First-principles data

crystal	symmetry	system	theory	result	observed
MgCo4Ga3	R-3m	(11-20) face, 6.1 Å slab	HSE06 hybrid DFT	calculated band gap 0.00 eV	-
Hf3TiAs4	P3m1	(11-20) face, 7.4 Å slab	HSE06 hybrid DFT	calculated band gap 0.00 eV	-
FeTaO4	C2/m	-	HSE06 hybrid DFT	maximum site-projected spin moment 4.246 μ_B; 50th-percentile optical transition energy 8.945 eV	FeTaO4 (P42/mnm): ordered moment = 2.96 μB (for Fe, 77 K)
Cs3CdH5	I4/mcm	Ga(Cd), sublattice concentration 1/4	HSE06 hybrid DFT	calculated largest energy gap near the Fermi level 3.367 eV; calculated occupied-unoccupied gap 0.000 eV	-